DFT results

1. O-vacancy defect close to the Al<sub>2</sub>O<sub>3</sub> (amorphous)/ZnO(11-20) heterointerface, 5.6 Å into the ZnO from interface 2, at a site bonded to 4 Zn: HSE06 hybrid DFT (remark: one site in one model; this method missed its lab check) a<sub>iso</sub> (67Zn, atom with the most spin, q = +1) 86.1 MHz